HSE06 hybrid DFT predicts that a FeCo$_{5}$Ga$_{6}$(001) slab [Immm, No. 71] (12.0 Å film) has a computed E$_{gap}$ of 0.00 eV.